According to transition-state theory on rev-vdW-DF2 with r2SCAN+rVV10's prefactor, a single O adatom on bare α-Al2O3(0001) (remark: the same calculation in r2SCAN+rVV10 missed its lab check on barriers) has a rate per path of hopping in the easiest direction (25 °C) of 4.3e-10 s⁻¹, a rate per path of hopping in the easiest direction (100 °C) of 1.4e-05 s⁻¹, a rate per path of hopping in the easiest direction (250 °C) of 1.9 s⁻¹ and a rate per path of hopping in the easiest direction (400 °C) of 1400 s⁻¹.